When Ga₄Au₄La (space group P4₂/nmc, tetragonal) is calculated with r2SCAN, the minimum gold–gallium bond distance d_min is 2.58 Å and the minimum lanthanum–gold bond distance d_min is 3.31 Å.

We ran r2SCAN on Pd₃Ir₂ (space group R-3m, rhombohedral) and found that its minimum Ir–Ir interatomic distance is 2.65 Å, its minimum iridium–palladium bond distance d_min is 2.74 Å and its minimum Pd–Pd interatomic distance is 2.74 Å.